Simulation summary

BaCoGa₆ (P4/mmm) was studied in r2SCAN meta-GGA, where its lattice constant a equals 4.316 Å and its lattice constant c equals 8.202 Å.
The (112̄0) facet of Sc₂InS (R3m) (7.0 Å thick film) was studied in GGA-PBEsol, where its surface energy equals 1.20 J/m2.
A Mn atom occupying a Cu lattice site (Mn_Cu) in GdAgCu₄ (F4̄3m) (1 out of 16) was studied in SevenNet-0 (machine-learned potential), where its substitution energy equals 0.61 eV.
YNb₂B₆ (P6/mmm) was studied in PET-OMat-S (machine-learned potential), where its lowest optical phonon at the zone centre (negative if imaginary) equals 206.0 cm⁻¹.
The (112̄0) facet of KCuTe (P6̄m2) (11.0 Å thick film) was studied in GGA-PBEsol, where its electron affinity equals 2.66 eV.
The (100) facet of In₂AlN₂As (Imm2) (3.7 Å thick film) was studied in HSE06 hybrid DFT (remark: doubtful: it includes the strain energy of another functional's geometry), where its surface energy equals 0.58 J/m2.
A neutral Ru vacancy (next to 1 Ni, 5 Ru and 7 Ta) in Ta5Ru6Ni (Immm) (24-atom cell) was studied in r2SCAN meta-GGA, where its mean outward shift of the defect site's first shell of neighbours equals -0.028 Å and its largest shift of a host atom equals 0.148 Å.
The (100) facet of CaHOF (Pmn2₁) (5.3 Å thick film) was studied in r2SCAN meta-GGA, where its electron affinity equals 1.02 eV.
A neutral Mg vacancy in MgCd2ZnTe4 (Pmm2) (32-atom cell) was studied in r2SCAN meta-GGA (remark: doubtful: the moment doesn't fit the electron count, so bands are partly filled on this k-mesh), where its net spin moment of the cell equals 0.889 μB and its largest spin moment on one atom equals 0.122 μB.
Within HISS+SOC, the (110) facet of TiIrZn₂ (F4̄3m) (6.5 Å thick film) (remark: doubtful: the cell's symmetry or starting geometry may have kept it from a lower structure) is found to have a work function of 4.60 eV.
Cl substituting for Te (next to 3 In) in AgIn5Te8 (P-42m) (1 in 16) was studied in HSE06 hybrid DFT, where its substitution energy equals 0.28 eV.
PtNb₂Te₆ (C2/m) was studied in r2SCAN meta-GGA, where its density of states within about 0.4 eV of the Fermi level equals 0.286 states/eV per atom.
Within r2SCAN meta-GGA, Cd₂Hg₄Se₃Te₃ (Cm) is found to have a lattice constant a of 7.792 Å, a lattice constant b of 13.51 Å and a lattice constant c of 7.796 Å.
Within r2SCAN meta-GGA, the (100) facet of ZrTi₄Ir (C2/m) (12.1 Å thick film) is found to have a surface energy of 2.44 J/m2.
Within r2SCAN meta-GGA, a neutral Ca vacancy (site 1 of 2) in Ca2ZrSnN4 (P2/m) (32-atom cell, from the pure elements) is found to have a defect formation energy of 6.11 eV.
Within GGA-PBEsol, the (100) facet of Cd₃Hg₂S₃Se₂ (C2) (14.1 Å thick film) is found to have an electron affinity of 5.07 eV.
Al₇RhNi₆Ag₂ (I4̄2m) was studied in MACE-MPA-0 (machine-learned potential), where its shear modulus (Hill average) equals 44.74 GPa, its Young's modulus (Hill average) equals 121.5 GPa, its highest zone-centre vibration of the computed cell equals 416.3 cm⁻¹, its Poisson's ratio (Hill average) equals 0.358, its longitudinal speed of sound in a polycrystal equals 5.485 km/s and its transverse speed of sound in a polycrystal equals 2.582 km/s.
Within GGA-PBEsol, neutral interstitial H (Hᵢ) in SrPd₂Ga (P6₃/mmc) (32-atom simulation cell) is found to have a density of states within about 0.4 eV of the Fermi level of 0.430 states/eV per atom.
The (100) facet of SrAu₂ZnSn (I4̄m2) (8.8 Å thick film) was studied in r²SCAN+SOC, where its work function equals 3.86 eV.
Within AM05, Ta₂AlRh₅ (Fmm2) (short dopant–dopant distance) (remark: doubtful: it includes the strain energy of another functional's geometry) is found to have an interaction energy of the pair (negative for attraction) of 0.654 eV.
Heusler FeCo₂Ge (Fm3̄m) was studied in rMS-RPBEl (remark: doubtful: the average over energy may be far from the value at the Fermi level itself, and can even change the other way), where its density of states within about 0.4 eV of the Fermi level equals 0.544 states/eV per atom and its spin polarisation near the Fermi level equals -40.85 %.
Within HSE06 hybrid DFT, Cs₄Rb₄ZnHgBi₄ (C2/m) is found to have a mean electron mass of 0.24 m_e.
Within r2SCAN meta-GGA, the (001) facet of AuSnSb (P2₁3) (6.6 Å thick film) (remark: doubtful: the cells may differ in a second way, such as a distortion that only some of them made, so their differences needn't come from the stated change) is found to have a shortest distance between two atoms of 2.616 Å.
The (100) surface of In4GaAs2Sb3 (Imm2) (8.9 Å film) was studied in r²SCAN+D3(BJ) (remark: doubtful: it includes the strain energy of another functional's geometry), where its surface energy equals 0.55 J/m2.